| formula | symmetry | system | functional | remark | result |
|---|---|---|---|---|---|
| LiCd<sub>2</sub>InSe<sub>4</sub> | Cm, monoclinic | (010) surface plane | r2SCAN | - | surface energy σ 0.36 J/m^2 |
| Zr<sub>4</sub>AlN<sub>2</sub> | Cmcm, orthorhombic | (130) surface plane | r2SCAN | on (130), with the saddle 0.60 eV below the gas | dissociative adsorption barrier of gas-phase H<sub>2</sub>O (r2SCAN) 0.00 eV |
| HfTaC | Pnma, orthorhombic | - | revTPSS | - | heat of formation -0.67 eV per atom |
| Cu<sub>5</sub>S<sub>4</sub> | I-42m, tetragonal | - | r2SCAN | - | heat of formation -0.27 eV per atom |